According to r²SCAN+rVV10, an O atom (in C10H14IrO4; bonded to C and Ir, and to Hf of the surface) of the adsorbed product of the step O-H* + Ir(acac)3 → O-Ir(acac)2* + Hacac on hydroxyl-covered monoclinic HfO2(-111) with OH densities of 2.3 nm⁻² (terminal) and 2.3 nm⁻² (bridging) (coverage 0.76 per nm²) (remark: the product may have lower forms) has a bond length O-C of 1.30 Å, a bond length O-Ir of 2.04 Å, a bond length O-Hf (to the surface) of 2.35 Å and a height above the adsorbate-free surface's top heavy atom of 0.7 Å. According to DD-r²SCAN, substitutional Pb on the Zn site (PbZn) in cubic ZnSe (in its lowest form at each charge) (remark: not checked against measurements) has a transition level above valence band (+2/+1) of 0.51 eV, a pressure coefficient of the transition level's height above the valence band (+2/+1) of -1 meV/GPa and a pressure coefficient of the transition level's depth below the conduction band (+2/+1) of 71 meV/GPa. According to rev-vdW-DF2, the band of the N-H stretch of hydrogen-bonded NH bonded to two B and Si (one mode per cell) at the reacting site after the step N-H* + B2H6 → N-B2H5* + H2 on (0001) face of beta-Si3N4 carrying 6.0 NH2 sites and 6.0 NH sites per nm² (1.5 nm² cell) (remark: the product may have lower forms) has a mean length of the stretching bonds of 1.044 Å. According to rev-vdW-DF2 on r²SCAN+rVV10 geometries, the reaction Si-C + CH3OH → Si-OCH3 + H-C of one molecule with one Si-C bond in organosilicate glass (SiCOH) with 25% of its bridges as Si-CH2-Si (Si32C16O48H32 model) (mean over 3 typical bonds) (remark: barely checked against measurements; the glass is a bond-switching model; probably about 0.2 eV too low, to judge by coupled cluster on molecules) has a transition-state energy (relative to the free gas and the empty glass) of 1.80 eV and an activation barrier (from the molecule's lowest state beside the bond) of 2.21 eV. According to HSE06 ΔSCF on r²SCAN+rVV10 geometries, a C atom (bonded to H and 2 C) of intact adsorbed acetylacetone (enol) on clean Si(111)(2×2), adatom–rest-atom model (coverage 0.65 per nm²) (remark: the real surface's full reconstruction is left out; at best metastable, as a reacted form is lower) has a core-level C 1s binding energy (from the vacuum level of the adsorbate-free surface, calibrated to one measured line) of 288.94 eV. According to DD-r²SCAN, La on Zr's site in HfZrO4 (Pc) (net spin 1 μB at charge 0 and 0 μB at charge -1) (remark: the same atoms are lower as another defect; the host also self-traps holes; from an extrapolated curve; such barriers missed their lab check, and real ones can be far lower) has a classical capture barrier from the configuration-coordinate curves (hole capture at charge -1) of 0.00 eV and a Marcus capture barrier (hole capture at charge -1) of 0.01 eV. According to ωB97M-V//r²SCAN+rVV10 with a CCSD(T) cluster correction, the etch step (*O)3SiF + HF(g) + NH3(g) → (*O)2SiF2 + *OH + NH3(g) (HF breaking the Si-O back bond, with NH3 as the proton's relay) on OH-terminated α-cristobalite SiO2(101) (4.9 single silanols/nm²) (1.63 nm² cell) (remark: not checked against measurements) has a reaction energy (from the separated reactants to the separated products) of 0.17 eV and a reaction energy (from the separated reactants to the adsorbed products, before desorption) of -0.41 eV. At the LDA level, polar orthorhombic ZrO2 (space group 29) with a cation-site Sn fraction of 6.25% ((001) film at +2% biaxial strain, one quasi-random Zr30Sn2O64 cell, single domain, axis 1 the long one and 3 along the polarization as counted from fluorite) (remark: not checked against measurements) shows a piezoelectric constant e33 of -2.62 C/m², a piezoelectric constant e31 of -2.97 C/m², a piezoelectric constant e32 of -2.24 C/m², a piezoelectric constant e15 of -0.50 C/m² and a piezoelectric constant e24 of 0.54 C/m². According to HSE06, a Cu–vacancy defect pair (CuZn–VO) in wurtzite ZnO (P6_3mc) (charge 0, spin 1/2, about Cs symmetry, nucleus: O with 1 Cu at 1.95 Å and 3 Zn at 1.97 to 2.00 Å, 1.95 Å from the atom with the most spin, mean of 2 alike) (remark: this charge is never the stable one) has an isotropic ¹⁷O hyperfine coupling a of -14.1 MHz, an axial ¹⁷O hyperfine coupling b (A∥ = a + 2b) of -9.29 MHz, a quadrupole coupling eQVzz/h of ¹⁷O of -1.00 MHz, a field-gradient asymmetry η of 0.45, a net spin on the atom (in its Voronoi cell) of 0.050 electrons and a net s spin on the atom (in its PAW sphere) of 0.002 electrons. At the r²SCAN+rVV10 on rev-vdW-DF2 geometries level, an ordered monolayer of the thiol C8H18S (R-SH → RS* + ½ H2, R = octyl) on clean Ni(111) (5.5 molecules per nm², 2 per cell) (remark: not checked against measurements) shows a reaction energy per molecule (from the uncoated surface and the gas, negative if favourable) of -2.43 eV and a work function of the uncoated surface of 5.02 eV. At the rev-vdW-DF2 level, the reaction Al(CH3CH(CH2)CH3)2* + RuCl4* → Al(CH3CH(CH2)CH3)2Cl* + RuCl3* on Al/Ru-terminated RuAl(110) shows a Ru-Cl distance in the transition state (breaking bond) of 3.01 Å, a Al-Cl distance in the transition state (forming bond) of 2.64 Å, a magnitude of the transition state's imaginary frequency (rigid slab) of 130 cm-1, a net Bader charge on the adsorbate in the transition state of -1.30 e and a zero-point correction to the forward barrier of -0.02 eV. At the r²SCAN+rVV10 level, the reaction O-H* + InEt3 → O-InEt2* + C2H6 (first ligand exchange) on amorphous InGaZnO4 with a surface OH density of 6.9 nm⁻² (1.16 nm² cell) (remark: one patch of a glass that a learned potential made) shows a length of the new In-O bond in the product of 2.16 Å.